Q: What does vdW-DF-cx give for HfSn3O8 [Pmm2] (on the lattice of HfZr3O8)?
A: The CBM effective mass is 0.21 m_0.

Task: estimate the DFT-PBE result for ordered IrCl0.5Br2.5 [Amm2, no. 38] (remark: doubtful).
Answer: CBM effective mass 1.33 m_0

Task: estimate the rev-vdW-DF2 result for GaB5N6 [P-62m, no. 189] (remark: doubtful).
Answer: CBM effective mass 1.01 m_0

Task: estimate the DFT-PBE result for Ca2ZrSnO6 [P4/mmm, no. 123].
Answer: CBM effective mass 0.30 m_0